Calculations on Ca3In (Fm-3m) with r²SCAN yield a D_calc of 3.01 g/cm³, an energy above the convex hull of competing phases of 112 meV/atom, a cohesion energy of 2.44 eV atom⁻¹ and a Fermi-level density of states of 0.78 per eV per atom.
With r²SCAN+rVV10, at 0 K, by one route, we obtain for Li₂SnSe₃ (Cc, #9) a Psp of 47.9 μC/cm².